Simulation summary

GeC [No. 166], pressure: 1.5 GPa
functional: PBE+D3(BJ)
mean electron mass: 0.26 electron masses

wurtzite AlP [No. 186], in the GaP lattice
functional: r2SCAN+D3(BJ)
mean electron mass: 0.32 electron masses